DFT results

GGA-PBE gives GeMg2O6Sn [R3] a calculated minimum direct band gap of 2.517 eV.

LDA predicts that AlGaIn6N8 [P3m1] ((0001)-plane biaxial strain: -1.5%) has a hole effective mass (harmonic mean over directions) of 0.189 m_0, an energy relative to the unstrained structure of 6.365 meV atom⁻¹ and an average in-plane stress (tensile positive) of -4.789 GPa.

GFN1-xTB (tight binding) gives CuPt-ordered InP0.5As0.5 [R3m] a bulk elastic modulus of 60 GPa.

MACE-MPA-0+D3(BJ) (machine-learned potential) gives SnSiO4 [F-43m] a longitudinal wave velocity of the polycrystalline aggregate of 7.284 km/s, a polycrystalline transverse sound velocity of 3.104 km/s and a Θ_D (elastic) of 368.5 K.

r²SCAN+D3(BJ) predicts that MgSe3Ti [P4mm] (remark: doubtful) has a hole effective mass (harmonic mean over directions) of 0.730 m_0.

r²SCAN+D3(BJ) predicts that Bi6Se2Te7 [C2/m] has a cell volume per atom of 34 A^3/atom.

WC gives Fe5NiTe6 [P-3m1] a density of states within about 0.4 eV of the Fermi energy of 1.050 states/eV per atom, a DOS spin polarization near E_F of -36.22 % and a highest spin moment of any atom of 1.950 Bohr magnetons.

GW (G₀W₀@PBE) predicts that ordered MoS0.5Se1.5 [P3m1] ((0001)-plane biaxial strain: -1%) has a calculated band gap of 1.3 eV.

r²SCAN gives α-PbO2-type tin(IV) oxide (under uniaxial strain of -1.5% in the [100] direction) an energy relative to the unstrained structure of 1.283 meV atom⁻¹ and a tension-positive uniaxial stress of -2.238 GPa.

PET-OMat-S (machine-learned potential) predicts that Ba3SeSi [P3m1] (remark: doubtful: the cell is unstable against strain in DFT) has an elastic modulus C11 of 19.48 GPa, an elastic modulus C12 of 29.09 GPa, an elastic modulus C13 of 6.67 GPa, an elastic modulus C33 of 15.80 GPa and an elastic modulus C44 of -31.93 GPa.

WC gives LiMg2 [P-3m1] a calculated band gap of 0.0 eV.

SevenNet-0 (machine-learned potential) predicts that ordered In0.6Ga0.4P [R3m] has a Voigt–Reuss–Hill shear modulus of 26.59 GPa, a VRH Young's modulus of 69.54 GPa, an elastic modulus C11 of 96.96 GPa, an elastic modulus C12 of 42.42 GPa, an elastic modulus C13 of 40.30 GPa and an elastic modulus C33 of 102.5 GPa.